## Pnnm OsP2(010) on P63/mmc MoSe2(0001)
r2SCAN+rVV10 results
work of separation: 0.418 J/m²
shortest distance across: 3.22 Å
interface dipole: 0.124 eV

## NaBr(100) on top of RbDyO$_{2}$(10$\bar{1}$1), lattice match 3
r2SCAN+rVV10 results
work of separation: 0.296 J/m²
shortest distance across: 2.25 Å
interface dipole: 1.78 eV

## ZnSnAs$_{2}$(110) on top of trigonal SiO$_{2}$(01$\bar{1}$1)
r2SCAN+rVV10 results
work of separation: 0.442 J/m²
shortest distance across: 1.80 Å
interface dipole: -0.464 eV

## Pt(110) on top of Pb$_{2}$ZrTiO$_{6}$(110) [perovskite (100)]
r2SCAN+rVV10 results
remark: this method failed a lab check: work of separation
work of separation: 1.69 J/m²

## Cmc21 WP2(021) on P6/mmm TaB2(10-11), fit 2
r2SCAN+rVV10 results
work of separation: 1.67 J/m²
shortest distance across: 1.96 Å
contact potential: 0.814 eV

## Ba$_{3}$P$_{14}$(010) on top of SnO$_{2}$(110)
r2SCAN+rVV10 results
work of separation: 1.26 J/m²
shortest distance across: 2.51 Å
interface dipole: -1.13 eV

## ScB$_{2}$(11$\bar{2}$0) on top of MoO$_{3}$(100)
r2SCAN+rVV10 results
remark: this method failed a lab check: work of separation
work of separation: 3.17 J/m²

## Pna21 MgSiN2(010) on Fm-3m CaTe(100)
r2SCAN+rVV10 results
work of separation: 0.609 J/m²
shortest distance across: 2.44 Å
interface dipole: -0.127 eV

## CoSi$_{2}$(111) on top of Al(111)
r2SCAN+rVV10 results
work of separation: 2.18 J/m²
shortest distance across: 2.45 Å
contact potential: 1.10 eV

## WC(10$\bar{1}$0) on top of LaYO$_{3}$(001), lattice match 3
r2SCAN+rVV10 results
remark: this method failed a lab check: work of separation
work of separation: 1.85 J/m²

## rhombohedral BaTiO$_{3}$(11$\bar{2}$0) on top of CaCrO$_{4}$(101), lattice match 2
r2SCAN+rVV10 results
work of separation: 1.02 J/m²
shortest distance across: 2.10 Å
interface dipole: -0.819 eV

## P63/mmc MoTe2(0001) on P-3m1 La2O3(0001)
r2SCAN+rVV10 results
work of separation: 0.372 J/m²
shortest distance across: 3.33 Å
interface dipole: 0.0193 eV

## Sb$_{2}$Te$_{3}$(0001) on top of Y$_{3}$TaO$_{7}$(110)
r2SCAN+rVV10 results
work of separation: 0.392 J/m²
shortest distance across: 2.74 Å
interface dipole: -0.124 eV

## P63/mmc C(0001) on I4/mcm Ta2Ni(211), fit 3
r2SCAN+rVV10 results
work of separation: 1.33 J/m²
shortest distance across: 2.23 Å
contact potential: 0.0320 eV

## Si(100) on top of KNdTe$_{2}$(0001), lattice match 3
r2SCAN+rVV10 results
work of separation: 0.491 J/m²
shortest distance across: 2.78 Å
interface dipole: 3.60 eV

## P63/mmc AuSn(0001) on P63/mmc Ti2InN(0001), fit 2
r2SCAN+rVV10 results
work of separation: 3.72 J/m²
shortest distance across: 2.60 Å
contact potential: -0.299 eV

## FePt(101) on top of LaSn$_{3}$(110)
r2SCAN+rVV10 results
work of separation: 2.30 J/m²
shortest distance across: 2.58 Å
contact potential: 1.58 eV

## Fm-3m Au(111) on I-42d ZnSiAs2(110), fit 2
r2SCAN+rVV10 results
remark: this method failed a lab check: work of separation
work of separation: 1.37 J/m²

## VFeSb(110) on top of TaON(111)
r2SCAN+rVV10 results
work of separation: 2.55 J/m²
shortest distance across: 1.85 Å
interface dipole: -0.660 eV

## KLaTe$_{2}$(0001) on top of Te$_{2}$O$_{5}$(100), lattice match 2
r2SCAN+rVV10 results
work of separation: 0.538 J/m²
shortest distance across: 2.73 Å
interface dipole: -3.99 eV

## Pb(110) on top of NiO(100)
r2SCAN+rVV10 results
remark: this method failed a lab check: work of separation
work of separation: 0.761 J/m²

## I4/mmm Pt2Si(101) on P21/c La2SiO5(100)
r2SCAN+rVV10 results
remark: this method failed a lab check: work of separation
work of separation: 1.31 J/m²

## Fm-3m ZrB12(110) on R-3 BiI3(01-12)
r2SCAN+rVV10 results
remark: this method failed a lab check: work of separation
work of separation: 1.02 J/m²

## BiNbO$_{4}$(010) on top of TiO$_{2}$(101) [I4$_{1}$/amd]
r2SCAN+rVV10 results
work of separation: 0.319 J/m²
shortest distance across: 2.63 Å
interface dipole: -0.105 eV

## Fm-3m Pt(111) on I41/a NbO2(101)
r2SCAN+rVV10 results
remark: this method failed a lab check: work of separation
work of separation: 2.11 J/m²

## Pt(110) on top of SrNb$_{2}$O$_{6}$(010), lattice match 2
r2SCAN+rVV10 results
remark: this method failed a lab check: work of separation
work of separation: 1.46 J/m²

## GeAsSe(001) on top of LiZnN(110)
r2SCAN+rVV10 results
work of separation: 0.392 J/m²
shortest distance across: 2.61 Å
interface dipole: 0.220 eV

## W(110)/LiYF$_{4}$(101) stack
r2SCAN+rVV10 results
remark: this method failed a lab check: a work of adhesion's change between two substrates
work of separation: 0.660 J/m²
work of adhesion (at most twice the metal's surface energy): 0.656 J/m²
contact angle: 146 degrees

## K$_{2}$SO$_{4}$(010) on top of BaSnO$_{3}$(110)
r2SCAN+rVV10 results
work of separation: 1.05 J/m²
shortest distance across: 2.31 Å
interface dipole: -0.851 eV

## LaGa$_{2}$(0001) on top of YVO$_{4}$(100)
r2SCAN+rVV10 results
remark: this method failed a lab check: work of separation
work of separation: 2.03 J/m²

## Gd$_{2}$BiO$_{2}$(001) on top of SrTiO$_{3}$(100)
r2SCAN+rVV10 results
remark: this method failed a lab check: work of separation
work of separation: 3.12 J/m²

## SrNbO$_{3}$(010) on top of Y$_{3}$Ge$_{5}$(011)
r2SCAN+rVV10 results
work of separation: 1.99 J/m²
shortest distance across: 2.30 Å
contact potential: -1.03 eV